First-principles data

theta-CuGa2 was studied in PBEsol, where its phonon-limited temperature coefficient of resistivity α (300 K) equals 0.35 % per K.
Within r2SCAN+rVV10, intermetallic LiScNiSn (F-43m, #216) is found to have a total magnetic moment per atom of 0.00 μ_B/atom.
LuTiO3Br (C2/m, #12) was studied in r2SCAN, where its total magnetic moment per atom equals 0.00 μ_B/atom.
Within r2SCAN, orthorhombic ZnSiN2 is found to have an E_f of -0.97 eV per atom.